- the reaction Ir(acac)(CO)2* + O* → Ir(acac)(CO)* + CO2* on Ir(111) precovered with 5.0 O per nm², 1.61 nm² cell, acac: acetylacetonate: rev-vdW-DF2 (remark: the barrier may be too high, as the path starts above the reactants' lowest state; the barrier may be too low, as DFT didn't follow the whole path; DFT didn't follow the whole path) Ir–C distance in the transition state, breaking bond 2.14 Å, C-O separation at the saddle point for the nascent bond 1.94 Å, transition-state imaginary-mode wavenumber with immobile slab atoms, sign dropped 379 1/cm, Bader charge on the adsorbate in the transition state (net) -0.72 e, ΔZPE‡ (forward) -0.05 eV